First-principles data

Calculations on a Cl atom (bonded to Cl, and to N of the surface) of intact adsorbed Cl2 on NH2/NH-terminated a-Si3N4 (4.3 NH2 nm⁻², 4.3 NH nm⁻²) (at a coverage of 0.86/nm²) with r²SCAN+rVV10 (remark: one small patch, and a learned potential made the glass; the surface is metastable, as it has a lower form) yield a bond length Cl-Cl of 2.27 Å, a bond length Cl-N (to the surface) of 2.10 Å and a height above the adsorbate-free surface's top heavy atom of -0.1 Å. Calculations on a Cl atom (bonded to Cl, and to Zn of the surface) of intact adsorbed Cl2 on clean surface of InGaZnO4 in the amorphous phase (at a coverage of 0.86/nm²) with r²SCAN+rVV10 (remark: one small patch, and a learned potential made the glass; partly dissociated, with a bond stretched by over 18%; at best metastable, as a reacted form is lower) yield a bond length Cl-Cl of 2.37 Å, a bond length Cl-Zn (to the surface) of 2.40 Å and a height above the adsorbate-free surface's top heavy atom of 0.6 Å.